acid hydrolysis of the Si–O bond in the SiO2 cluster model Si(OSiH3)(OH)2-OSiH3 by aqueous H3O⁺, no added explicit water, 1 mol L⁻¹ etchant, associative reaction path by r2SCAN-D4/SMD//B3LYP-D4 (remark: this method missed its lab check; with so few waters the separated reactants lie too high, so the etchant seems too reactive) → ΔG(separated reactants → reactant complex) at 25 °C -4.5 kJ mol⁻¹, Gibbs free energy of the first transition state (Si-O bond formation) relative to the separated reactants at 25 °C 79.4 kJ mol⁻¹, ΔG_IM relative to the sum of the isolated reactants (adduct intermediate, T = 25 °C) 55.9 kJ mol⁻¹, Gibbs free energy of TS2 (Si–O bond cleavage) relative to the separated reactants at 25 °C 67.4 kJ mol⁻¹, relative Gibbs energy of the post-reaction complex (25 °C, separated reactants as zero) 34.8 kJ mol⁻¹
oxidation of the Si-C bond in Si(OSiH3)(OH)2-CH3 (a low-k organosilicate cluster model) by peroxyacetic acid in aqueous solution, with 3 extra water molecules treated explicitly, 1 mol L⁻¹ etchant, oxidation via a multistep mechanism by ωB97M-V/SMD//B3LYP-D4 (remark: this method missed its lab check) → ΔG(separated reactants → reactant complex) at 25 °C 18.2 kJ mol⁻¹, Gibbs free energy of the first transition state (Si-O bond formation and 4 H transfers) relative to the separated reactants at 25 °C 103.4 kJ mol⁻¹, ΔG_IM relative to the sum of the isolated reactants (adduct intermediate, T = 25 °C) 61.5 kJ mol⁻¹, relative Gibbs energy of the post-reaction complex (25 °C, separated reactants as zero) -319.8 kJ mol⁻¹
the aqueous cleavage of the Si-O bond of Si(CH2CH2CF3)(CH3)2-OSiH3 (a cluster model of a silylated oxide or low-k film) by water (helped by H3PO4), 3 further explicit waters, etchant at 1 mol/L, direct path with no adduct by LC-ωPBE-D3(BJ)/SMD//B3LYP-D4 (remark: this method missed its lab check) → ΔG(separated reactants → reactant complex) at 25 °C 23.0 kJ mol⁻¹, ΔG‡ relative to separated reactants (Si-O forming, Si-O breaking, 2 H transfers, 25 °C) 104.2 kJ mol⁻¹, relative Gibbs energy of the post-reaction complex (25 °C, separated reactants as zero) 36.9 kJ mol⁻¹
In–Sb bond cleavage in In(OH)2(H2O)-SbH2 (a cluster model of InSb) by HBr in aqueous solution, extra explicit H2O: 3, etchant: 1 mol/L, preassociated, pathway: metal binds incoming ligand first by ωB97M-V/C-PCM//B3LYP-D4 (remark: this method missed its lab check; includes the metal's uptake of water; the metal may hold too few waters) → ΔG(separated reactants → reactant complex) at 25 °C -72.7 kJ mol⁻¹, ΔG for forming the first intermediate, with the bond unbroken and a new non-water ligand on the metal, from the separate reactants at 25 °C -91.4 kJ mol⁻¹, relative Gibbs energy of TS2 (hydrogen transfer, 25 °C, separated reactants as zero) 61.5 kJ mol⁻¹, ΔG(separated reactants → Int2) at 25 °C, with the bond still intact and a new ligand other than water on the metal -14.0 kJ mol⁻¹, relative Gibbs energy of TS3 (In-Sb scission, 25 °C, separated reactants = 0) 6.8 kJ mol⁻¹, relative Gibbs energy of the post-reaction complex (25 °C, separated reactants as zero) -21.3 kJ mol⁻¹
Si–Si bond of the Si cluster SiHF2–SiH3 oxidized by aqueous CH3C(O)OOH in the presence of HF, 3 more explicit waters, c(etchant) = 1 mol/L, etchant preassembled, oxidation in multiple steps by r2SCAN-D4/SMD//B3LYP-D4 (remark: this method missed its lab check) → ΔG(separated reactants → reactant complex) at 25 °C 18.0 kJ mol⁻¹, Gibbs free energy of the first transition state (Si-O bond formation and 3 H transfers) relative to the separated reactants at 25 °C 23.0 kJ mol⁻¹, ΔG_IM relative to the sum of the isolated reactants (adduct intermediate, T = 25 °C) 23.8 kJ mol⁻¹, G(TS2) − G(separated reactants) for Si–O bond making, Si–Si and O–O bond breaking and H transfer at 25 °C 14.0 kJ mol⁻¹, relative Gibbs energy of the post-reaction complex (25 °C, separated reactants as zero) -535.9 kJ mol⁻¹
aqueous cleavage of the Ge-O bond of Ge(GeH3)2(OH)-OGeH3 (a cluster model of germanium's native oxide) by F⁻, 1 M etchant, 3 more waters treated explicitly, associative channel by ωB97M-V/C-PCM//B3LYP-D4 (remark: this method missed its lab check) → ΔG(separated reactants → reactant complex) at 25 °C 26.4 kJ mol⁻¹, Gibbs free energy of the first transition state (Ge-F bond formation) relative to the separated reactants at 25 °C 39.2 kJ mol⁻¹, ΔG_IM relative to the sum of the isolated reactants (adduct intermediate, T = 25 °C) 31.6 kJ mol⁻¹, free energy of the second transition state (Ge–O bond breaking and hydrogen transfer) with respect to the isolated reactants at 25 °C 58.4 kJ mol⁻¹, relative Gibbs energy of the post-reaction complex (25 °C, separated reactants as zero) 59.0 kJ mol⁻¹
the aqueous cleavage of the Si-N bond of SiF3-NHSiF3 (a cluster model of silicon nitride) by HF, 3 further explicit waters, etchant at 1 mol/L, associative path by ωB97M-V/C-PCM//B3LYP-D4 (remark: this method missed its lab check) → ΔG(separated reactants → reactant complex) at 25 °C 23.2 kJ mol⁻¹, Gibbs free energy of the first transition state (Si-F bond formation and 2 H transfers) relative to the separated reactants at 25 °C 29.8 kJ mol⁻¹, free energy of intermediate 1 (adduct) at 25 °C with respect to the separated reactants -6.1 kJ mol⁻¹, ΔG‡(TS2) with respect to the separated reactants for Si–O bond formation at 25 °C 25.6 kJ mol⁻¹, Gibbs energy ΔG of the 2nd intermediate (addition complex) relative to the infinitely separated reactants at 25 °C 23.9 kJ mol⁻¹, Gibbs energy ΔG at 25 °C of the third intermediate (an adduct) referenced to infinitely separated reactants -32.7 kJ mol⁻¹
H3O⁺-promoted hydrolysis of the Ge–O bond of the SiGe oxide model cluster Ge(OH)3-OSiH3 in water, 1 M etchant, 6 more waters treated explicitly, associative channel by LC-ωPBE-D3(BJ)/SMD//B3LYP-D4 (remark: this method missed its lab check; probably too high, as the hydronium must stay beside the bond) → ΔG(separated reactants → reactant complex) at 25 °C 25.7 kJ mol⁻¹, Gibbs free energy of the first transition state (Ge-O bond formation) relative to the separated reactants at 25 °C 44.7 kJ mol⁻¹, free energy of intermediate 1 (adduct) at 25 °C with respect to the separated reactants 45.8 kJ mol⁻¹, Gibbs energy ΔG of the 2nd intermediate (addition complex) relative to the infinitely separated reactants at 25 °C 46.5 kJ mol⁻¹, free energy of TS3 with respect to the isolated reactants at 25 °C for Ge–O bond cleavage with 2 hydrogen transfers 51.6 kJ mol⁻¹, relative Gibbs energy of the post-reaction complex (25 °C, separated reactants as zero) 28.6 kJ mol⁻¹